First-principles data

According to GGA-PBE, TaAl2 (Fm-3m, cubic) has a mean Fermi velocity of 3.589 10⁵ m/s. At the r²SCAN level, Mg3Hg (Pm-3m, cubic) (remark: doubtful) shows a mean Fermi velocity of 10.65 10⁵ m/s. According to PBE+D3(BJ), ZnGeN2 (zinc germanium nitride) (P-6m2, hexagonal) has a mean Fermi velocity of 3.225 10⁵ m/s. According to PBE+D3(BJ), CuAl3 (Pm-3m) (remark: doubtful) has a mean Fermi velocity of 12.76 10⁵ m/s. According to r²SCAN, WAl2 (Fm-3m, cubic) (constrained to the TaAl2 lattice) has a mean Fermi velocity of 3.794 10⁵ m/s. According to GGA-PBEsol, CoCu2Ti (P4mm, tetragonal) has a mean Fermi velocity of 2.633 10⁵ m/s. According to GGA-PBE, NiCu2 (I4/mmm) (+0.8% biaxial strain in the (001) plane) has a mean Fermi velocity of 4.425 10⁵ m/s, an energy relative to the unstrained cell of 0.569 meV/atom and a mean in-plane stress, positive in tension of 0.937 GPa. At the DFT-LDA level, TaCrN2 (P4/mmm) (remark: doubtful) shows a mean Fermi velocity of 5.851 10⁵ m/s. At the GGA-PBEsol level, LiGa3 (Pm-3m, cubic) (constrained to the LuGa3 lattice) (remark: doubtful) shows a mean Fermi velocity of 11.31 10⁵ m/s and a longitudinal speed of sound in a polycrystal of 3.266 km/s. According to LAK, PdIn3 (Pm-3m, cubic) (constrained to the PdCd3 lattice) has a mean Fermi velocity of 11.57 10⁵ m/s. At the r²SCAN level, AuAg2Bi (P-6m2, hexagonal) (remark: doubtful) shows a mean Fermi velocity of 9.552 10⁵ m/s. At the PBE+D4 level, In2NP (P-6m2, hexagonal) shows a mean Fermi velocity of 2.298 10⁵ m/s. According to r²SCAN, hexagonal close-packed yttrium ((0001) biaxial strain, ε = -1.2%) (remark: doubtful) has a mean Fermi velocity of 2.708 10⁵ m/s. At the LDA (VWN) level, LiIr (P-6m2, hexagonal) (shear strain of +6.75% between the [0001] and [11-20] directions) (remark: doubtful) shows a mean Fermi velocity of 5.065 10⁵ m/s. According to rSCAN, simple cubic tin (remark: doubtful) has a mean Fermi velocity of 13.56 10⁵ m/s. According to PBE+D3(BJ), rock-salt mercuric oxide (Fm-3m, cubic) has a mean Fermi velocity of 3.212 10⁵ m/s and an energy relative to the Pnma structure of 158.1 meV/atom. At the r²SCAN level, YSn3 (Fm-3m, cubic) (constrained to the YCd3 lattice) (remark: doubtful) shows a mean Fermi velocity of 6.602 10⁵ m/s. According to revTPSS, Ni3Pt (Pm-3m, cubic) (constrained to the Ni3Fe lattice) (remark: doubtful) has a mean Fermi velocity of 2.621 10⁵ m/s. According to GGA-PBE, B2 TiCu (Pm-3m) (started as CsCl type) has a mean Fermi velocity of 3.009 10⁵ m/s, a largest spin moment on one atom of 0.500 μB and an energy relative to the CuPt type structure of -167.0 meV/atom. At the r²SCAN level, RuRh (R-3m, rhombohedral) ((11-20) biaxial strain, ε = -2.25%) shows a mean Fermi velocity of 6.400 10⁵ m/s, an energy relative to the unstrained cell of 31.07 meV/atom and a mean in-plane stress, positive in tension of -16.29 GPa. At the GGA-PBEsol level, EuGeSb2 (P3m1, trigonal) (constrained to the EuSiSb2 lattice) shows a mean Fermi velocity of 2.705 10⁵ m/s and a largest spin moment on one atom of 6.697 μB. According to DFT-LDA, MnCoPdNi (Pmmm) (+1% biaxial strain in the (001) plane) (remark: doubtful) has a mean Fermi velocity of 2.229 10⁵ m/s. According to GGA-PBE, ZrN (zirconium nitride) (P63/mmc, hexagonal) ((10-10) biaxial strain, ε = +1.5%) (remark: doubtful) has a mean Fermi velocity of 4.495 10⁵ m/s. At the RPBE level, SnGe (R-3m, rhombohedral) (remark: doubtful) shows a mean Fermi velocity of 6.902 10⁵ m/s. At the GGA-PBE level, TiRuNiAl (P4mm, tetragonal) (remark: doubtful) shows a mean Fermi velocity of 3.586 10⁵ m/s. At the GGA-PBE level, half-Heusler MnCoSb shows a mean Fermi velocity of 2.409 10⁵ m/s and a largest spin moment on one atom of 3.107 μB. According to DFT-LDA, CaTl3 (Pm-3m) (remark: doubtful) has a mean Fermi velocity of 8.316 10⁵ m/s. At the revPBE level, L12 Mg3Sn (remark: doubtful) shows a mean Fermi velocity of 9.522 10⁵ m/s. According to LDA (VWN), PdFePtNi (Pmmm, orthorhombic) (remark: doubtful) has a mean Fermi velocity of 2.760 10⁵ m/s. At the AM05 level, InBiS2 (P-6m2, hexagonal) (pressurized to 1.5 GPa) shows a mean Fermi velocity of 3.987 10⁵ m/s. At the revTPSS level, InSbPAs (Pmm2) (remark: doubtful) shows a mean Fermi velocity of 6.504 10⁵ m/s. At the GGA-PBEsol level, L12 AuCu3 (Pm-3m, cubic) (remark: doubtful) shows a mean Fermi velocity of 8.412 10⁵ m/s.